First-principles data

* the second intermediate in the aqueous cleavage of the Si-O bond of Si(CH2SiH3)(OH)2-OSiH3 (a cluster model of a low-k film or a silane's monolayer) by H3PO4, 3 further explicit waters, etchant at 1 mol/L, associative path; at this point: adduct: B3LYP-D4/C-PCM r(Si–O_leaving) 1.731 Å
* β-Si3N4(0001) with 6.0 OH and 6.0 NH per nm², carrying the product of Mo(CO)6 → Mo(CO)5* + CO, reaction Mo(CO)5* + H2 → Mo(CO)5(H2) (which leaves the surface), 1.50 nm² supercell, gas pressure 10 Pa: transition-state theory on HSE06-D3(BJ)//r2SCAN+rVV10 (remark: not checked against measurements; the slab has a lower form) log10(k_des/s⁻¹) of the gaseous product at 250 °C 13.0
* fluorinated rutile SnO2(110) surface with F coverage of 9.3 nm⁻², reaction Sn(acac)3* + F* → Sn vacancy + SnF(acac)3(g) at a top Sn atom (originally bonded to 5 O and 1 F), periodic surface cell, 1.29 nm² in area: ωB97M-V//r2SCAN+rVV10 (remark: not checked against measurements; a state may be metastable; crowded by its periodic images; sensitive to the slab's thickness) energy to desorb the etch product 3.95 eV
* gas-phase reaction In(NiPr2)3 → InH(NiPr2)2 + iPrN=CMe2: PBE0-D3(BJ) transition-state imaginary wavenumber (magnitude) 804 1/cm, d(C-H) of the breaking bond in the transition state 1.642 Å, d(In-N) of the breaking bond in the transition state 2.246 Å, interatomic distance between indium and hydrogen in the transition state, for the bond that forms 1.909 Å
* amorphous 1:1:4 indium-gallium-zinc oxide, O atom (neighbours Ga at 1.85 Å (which has 4 O), Ga at 1.88 Å (3 O), Zn at 2.01 Å (5 O); 2.78 Å from the defect) at an O vacancy (charge 0; the missing O was bonded to 1 In, 1 Ga and 1 Zn; nearest metals Ga at 1.4 Å, In at 1.8 Å, Zn at 2.5 Å, In at 3.5 Å and In at 3.5 Å): LAK with a full core hole on r2SCAN geometries (remark: such values missed their lab check; a learned potential made the glass) chemical shift of the O K absorption edge onset vs. the same atom with the defect absent -0.25 eV, defect-induced shift of the same atom's O K-edge absorption centroid -0.15 eV
* alpha-cristobalite SiO2 (101) surface, single silanol coverage 4.9 /nm², reaction O-Mo(NMe2)3* + H2O → O-Mo(NMe2)2(OH)* + HNMe2 (co-reactant's ligand exchange; following O-H* + Mo(NMe2)4 → O-Mo(NMe2)3* + HNMe2; the grafted Mo is bonded to one O of the surface), slab model with a 1.63 nm² lateral cell: rev-vdW-DF2//r2SCAN+rVV10 (remark: not checked against measurements; a structure isn't fully relaxed) ΔE_rxn from the separated reactants to the separated products, at the most favourable site found -0.21 eV, reaction energy to the adsorbed product state, referenced to the separated reactants, before desorption -0.66 eV, desorption energy of the gas-phase product 0.84 eV
* H-covered 4H-SiC(0001), reaction NH2(g) + H* → NH3(g) (abstraction by a radical) at a surface Si atom, 0.98 nm² cell: HSE06-D3(BJ)//r2SCAN+rVV10 with a CCSD(T) cluster correction (remark: not checked against measurements) reactant adsorption energy (negative if bound) -0.09 eV, reaction energy after byproduct desorption, relative to the separated reactants -0.77 eV, ΔE_rxn from separated reactants to products still adsorbed on the surface -0.88 eV, E_des of the gas-phase product 0.10 eV
* lutetium monosilicide (LuSi) (Cmcm, #63), Lu–Si vacancy pair: RPBE + transition-state theory with r2SCAN vibrations (remark: the same calculation in r2SCAN missed its lab check on diffusion in compounds; a lower path may exist) lg D of the migrating defect in the [100] direction (a axis), D in cm² s⁻¹, 300 °C -15.6
* gas-phase reaction Hf(CF3)(NMe2)3 → Hf(CF3)(NMe2)2 + NMe2: a collision-limit estimate on r2SCAN-D4//PBE0-D3(BJ) (remark: not checked against measurements; a species has a lower, rearranged form) log₁₀ of the upper-bound high-pressure-limit rate coefficient in s⁻¹ at 200 °C -22.1, log₁₀ of the upper-bound high-pressure-limit rate coefficient in s⁻¹ at 300 °C -14.7, log₁₀ of the upper-bound high-pressure-limit rate coefficient in s⁻¹ at 400 °C -9.5
* monoclinic (P21/c) HfO2 with Y on 3.12% of the cation sites, Gd on 3.12% of the cation sites and compensating vacancies on 1.56% of the O sites, stress-free, one quasi-random Hf30YGdO63 cell: r2SCAN+rVV10 (remark: not checked against measurements) bulk modulus K (VRH) 185 GPa, Hill shear modulus, G_H 98 GPa
* glassy InGaZnO4, O atom (bonded to 3 Ga and 1 Zn; 2.77 Å from the defect) at an O vacancy (charge 0; the missing O was bonded to 1 In, 2 Ga and 1 Zn; nearest metals In at 1.6 Å, Zn at 2.0 Å, Ga at 2.3 Å, Ga at 2.5 Å and Ga at 2.8 Å): HSE06 on r2SCAN geometries (remark: such values missed their lab check; a learned potential made the glass) nuclear quadrupole coupling constant C_Q of ¹⁷O -3.32 MHz
* CH3C(CH2)OH adsorbate on Ir(211): rev-vdW-DF2 (remark: this method missed its lab check) binding energy to the surface (negative if bound) -2.11 eV, formation energy relative to CH4(g), H2O(g) and H2(g) 1.23 eV
* a free-standing (100) film of 10 cation layers cut from tetragonal (P42/nmc) ZrO2, indexed on a 3.6 × 3.6 × 5.2 Å cell, bare: one-shot HSE06 on r2SCAN+rVV10 orbitals and geometries (remark: not checked against measurements; it may have no barrier to the lower form; only metastable; the k-mesh can miss a band edge) electron affinity from the bulk CBM, averaged over both surfaces 1.94 eV
* Ag5 Sr1 (P6/mmm, #191), grain-boundary-free, perfectly rough surfaces (p = 0), orientationally averaged: PBEsol + a Boltzmann size-effect model (remark: not checked against measurements; its bulk resistivity comes from a calculation that missed its lab check) 295 K resistivity of a square nanowire, 5 nm × 5 nm cross-section 32.7 uOhm cm, 295 K resistivity of a square nanowire, 10 nm × 10 nm cross-section 20.0 uOhm cm, 295 K resistivity of a square nanowire, 20 nm × 20 nm cross-section 13.5 uOhm cm, 295 K resistivity of a square nanowire, 50 nm × 50 nm cross-section 9.58 uOhm cm
* Ru on Pd(111) in pseudomorphic registry: rev-vdW-DF2 (remark: the same calculation in r2SCAN+rVV10 missed its lab check on wetting) wetting energy per atom for monolayer 1 (relative to unstrained bulk metal, negative if wetting is favorable) 0.90 eV, film growth energy per atom for monolayer 2, referenced to the relaxed bulk metal -0.25 eV, film growth energy per atom for monolayer 3, referenced to the relaxed bulk metal -0.03 eV, areal energy cost of depositing the first monolayer from the bulk metal (negative if favorable) 2.17 J/m2, binding energy per atom of the first monolayer relative to free atoms (positive = bound) 6.26 eV, energy per atom for the first ML to go subsurface, under the outermost substrate layer -0.57 eV
* amorphous In-Ga-Zn oxide (In:Ga:Zn = 4:2:3), In atom (bonded to 5 O at 2.03 to 2.22 Å), defect-free, quenched sample 5: HSE06 on r2SCAN geometries (remark: such values missed their lab check, which had only other elements; a learned potential made the glass) quadrupole coupling constant C_Q of ¹¹⁵In 319 MHz
* the gas-phase dissociation InH(OH)2 → InH(OH) + OH: B2GP-PLYP-D3(BJ)//ωB97X-D3(BJ) (remark: not checked against measurements) dissociation energy at 0 K 3.73 eV
* glassy Ga2O3, H atom (neighbours Ga at 1.65 Å (which has 4 O), Ga at 1.73 Å (4 O); nearest O at 2.40 and 2.47 Å) at an O vacancy holding one H (charge +1; as H on metal; the missing O was bonded to 3 Ga; nearest metals Ga at 1.7 Å, Ga at 1.8 Å, Ga at 2.4 Å, Ga at 3.0 Å and Ga at 3.1 Å): r²SCAN (remark: such values missed their lab check, which had only other elements; a learned potential made the glass; includes a lasting rearrangement of the glass) electric quadrupole coupling constant C_Q of the ²H nucleus 0.070 MHz, electric field gradient asymmetry parameter 0.54
* a shorted capacitor of wurtzite Al0.67Sc0.33N (0001) between RuO2-ended SrRuO3(001) electrodes, 8 cation planes thick, ordered alloy with zigzag chains of the rarer cation, cubic perovskite SrRuO3 strained to fit the film, single domain: r2SCAN+rVV10 (remark: not checked against measurements; the electrode is strained by up to 6.2%; an electrode reconstructed; an interface reacted) through-thickness strain in the middle of the film relative to bulk strained to the same in-plane lattice -1.0 %
* disordered RuO2 layer on Ru(0001), with 3.8 OH per nm² (a model of ruthenium's native oxide), tricarbonyl(trimethylenemethane)ruthenium adsorbed on a full inhibitor layer of acetic acid (bound by AcOH + OH* → C2H3O2* + H2O; 3.8 per nm²), less one molecule per cell,, 1.57 nm² cell: r2SCAN+rVV10 (remark: not checked against measurements; one patch of a glass that a learned potential made; the reference layer relaxed to a lower form) adsorption energy of the intact molecule, negative when bound -0.82 eV
* 2×1-reconstructed Si(100) with both atoms of each dimer terminated by one H apiece, reaction Si-H* + HfCpCl3 → Si-HfCl3* + CpH (HfCpCl3 = trichloro(cyclopentadienyl)hafnium), 1.18 nm² supercell, gas pressure 10 Pa: transition-state theory on r2SCAN+rVV10 (remark: this method missed its lab check on sticking probabilities; the saddle may be that of another motion; with estimated vibrations) log10 of net reaction events per site per second at 150 °C, disregarding competing reactions -21.5, log10 of net reaction events per site per second at 250 °C, disregarding competing reactions -17.7, log10 of net reaction events per site per second at 350 °C, disregarding competing reactions -15.1, log10 of net reaction events per site per second at 450 °C, disregarding competing reactions -13.2
* F_O defect in a-In-Ga-Zn-O with a cation ratio of In:Ga:Zn = 5:1:3: DD-PBE0 (remark: a learned potential made the glass; not checked against measurements; some sites trap no further electrons; some of its traps are shallow in r2SCAN, and may ionise in a larger cell) spread (1σ) of the +1/-1 defect transition level over sites 0.31 eV
* 2-atom Au nucleus on a Mo(110) substrate, minimum-energy surface-parallel geometry: r2SCAN+rVV10 shortest Au-Au internuclear distance in the cluster 3.01 Å, nearest-neighbor distance to a surface Mo atom 2.67 Å, total Bader charge of the cluster -1.09 e, Hirshfeld net spin population N↑ − N↓ of the cluster 0.0 μB, energy to detach the cluster from the support with its shape held frozen (positive if bound) 6.74 eV
* Al substituting for Ru at the coincidence interface of RuAl(110) with Ti-terminated TiN(111), one antisite atom per 1.64 nm², matched at 13:21 surface cells, rotated by 11.3°, TiN strained by 1.7% and -1.2%: r²SCAN (remark: not checked against measurements; an idealized interface, with no sites tried inside the TiN; the conductor would break within itself first) free-surface segregation energy from a substitutional site in bulk RuAl (negative if bound) (antisite atom on the TiN fracture surface) 0.62 eV